amorphous SiO2 with 4.1 F per nm², etch step (*O)2SiF2 + ClF3(g) → (*O)SiF3 + *OClF2 (ClF3 breaking the Si-O back bond), at the Si that starts bonded to F at 1.56, F at 1.58, O at 1.60 and O at 1.61 Å, whose 1.61 Å bond breaks, 1.45 nm² cell by r2SCAN+rVV10 (remark: one patch of a glass that a learned potential made; one site of one small amorphous model; the surface is metastable, as it has a lower form; charges from the smooth valence density) → total Bader charge of the atoms that came from the gas (at the transition state) -0.18 e, total Bader charge of the atoms that came from the gas (with the products adsorbed) -0.45 e